Computed values

With DFT (r2SCAN), we obtain for the (11-20) ordered In0.2Ga0.2Al0.6P surface [No. 160] (film thickness 3.9 Å) an ionization energy of 6.1 eV.
With PBEsol+SOC, we obtain for the (10-10) UAu2 surface [No. 191] (film thickness 4.1 Å) (remark: not the ground state) a surface energy per unit area of 1.7 J/m².
With r2SCAN+rVV10, we obtain for a tellurium atom occupying a copper lattice site (Te_Cu) in delafossite LaCuO2 [No. 166] (Te doping level: 12.5%) a total magnetization of the cell of 1 Bohr magnetons and a largest atomic spin magnetic moment of 0.161 Bohr magnetons.
Calculations on a neutral vacant bismuth site (Va_Bi) (next to 2 Bi and 10 In) in In13Bi3 [No. 38] (Bi-rich environment, 32 atoms per supercell) with DFT-PBEsol (remark: doubtful) yield an energy of formation of 0.2 eV.
With DFT-PBEsol, we obtain for the (110) BaYAgSe3 surface [No. 63] (film thickness 12.1 Å) a surface energy per unit area of 0.6 J/m².
With r2SCAN+D3(BJ), we obtain for a neutral sulfur-on-platinum antisite defect (S_Pt) in TiPtS4 [No. 164] (36-atom supercell) a mean outward relaxation of the nearest neighbours around the defect of 0.043 Å and a displacement d_max of the most displaced host atom of 0.058 Å.
With DFT (r2SCAN), we obtain for the (101) Ca4La2As3O2 surface [No. 139] (film thickness 13.3 Å) a DOS near E_F (about ±0.2 eV) of 0.329 states/eV per atom.
Calculations on the (110) surface of Co2NiB [I-4] (11.8 Å film) with HISS (remark: doubtful: the cells may differ in a second way, such as a distortion that only some of them made, so their differences needn't come from the stated change) yield a DOS near E_F (about ±0.2 eV) of 0.144 states/eV per atom and a spin polarisation in the vicinity of the Fermi level of 55.53 %.
Calculations on LaAuZn2Ge [No. 107] with r2SCAN+SOC yield a computed VBM–CBM gap of 0.0 eV.
Calculations on a neutral tantalum-on-niobium antisite defect (Ta_Nb) in Ta4NbMo3 [No. 47] (supercell size: 32 atoms, reference: pure elements) with hybrid DFT (HSE06) (remark: doubtful: it includes the strain energy of another functional's geometry) yield an energy of formation of 0.0 eV.
With SevenNet-0 (machine-learned potential), we obtain for a neutral O vacancy in Sc3ZnO [Pm-3m] (40-atom cell, from the pure elements) an energy of formation of 6.6 eV.
Calculations on KInTe2 [I4/mcm] with DFT-PBEsol yield a bulk modulus B_0 of 19 GPa.
With DFT-PBEsol, we obtain for InGa6P7 [No. 146] a G_Hill of 49.18 GPa, an aggregate Young's modulus Y (VRH) of 122.9 GPa, a single-crystal elastic constant C11 of 155.8 GPa, a single-crystal elastic constant C12 of 49.34 GPa, a single-crystal elastic constant C13 of 40.04 GPa and a single-crystal elastic constant C33 of 166.1 GPa.
With HISS+SOC, we obtain for the (11-20) CdZn2Se2Te surface [No. 156] (film thickness 8.4 Å) a computed minimum direct energy gap of 2.694 eV.
With DFT-PBEsol, we obtain for FeCoPd2 [No. 139] a polycrystalline longitudinal sound velocity of 5.652 km/s, an aggregate shear-wave velocity V_S of 3.047 km/s and an elastic Debye temperature θ_D of 431.1 K.
Calculations on SrBi2O6 [No. 162] with r2SCAN50 yield a computed maximum bandgap in the neighbourhood of the Fermi energy of 5.579 eV and a computed energy gap between occupied and unoccupied states of 5.579 eV. In experiments on it, the optical gap is 1.93 eV (diffuse reflectance).
Calculations on the (101) surface of Sc2BiO2 [I4/mmm] (7.0 Å film) with hybrid DFT (HSE06) (remark: doubtful: it includes the strain energy of another functional's geometry) yield a surface energy per unit area of 0.9 J/m².
With HSE06+D3(BJ), we obtain for a niobium atom occupying a titanium lattice site (Nb_Ti) in titanium(II) chloride [No. 42] (sublattice concentration 1/12) (remark: doubtful: it includes the strain energy of another functional's geometry) a ΔE_sub of 2.2 eV.
Calculations on a hafnium atom occupying a titanium lattice site (Hf_Ti) in Ti2Rh4Ni2B [No. 139] (sublattice concentration 1/8) with rev-vdW-DF2 yield a DOS near E_F (about ±0.4 eV) of 0.565 states/eV per atom.
With DFT (LDA), we obtain for a germanium atom occupying a boron lattice site (Ge_B) (site 4 of 4) in beta-B3Si (sublattice concentration 1/24) (remark: doubtful: it includes the strain energy of another functional's geometry) a ΔE_sub of 3.1 eV.
Calculations on a neutral vacant iron site (Va_Fe) in NbFe4Pd [No. 216] (supercell size: 24 atoms, reference: pure elements) with DFT (r2SCAN) yield an energy of formation of 1.6 eV.
Calculations on a lanthanum atom occupying a calcium lattice site (La_Ca) in CaSc2In3 [No. 123] (sublattice concentration 1/4) with DFT-PBEsol yield a ΔE_sub of -0.1 eV.
With SevenNet-l3i5 (machine-learned potential), we obtain for the (11-20) CaScBi2 surface [No. 166] (film thickness 12.7 Å) a surface energy per unit area of 0.6 J/m².
With hybrid DFT (HSE06), we obtain for a neutral Y interstitial in Mg3Y3PdCuAl [P3] (27-atom cell, from the pure elements) (remark: doubtful: it includes the strain energy of another functional's geometry) an energy of formation of 2.8 eV.